PbGe3STe2Se (Cm, #8) | HSE06 (remark: doubtful: it includes the strain energy of another functional's geometry) | energy of mixing from PbGe3SSe3 and PbGe3STe3 in the Cm structure: 4.728 meV/atom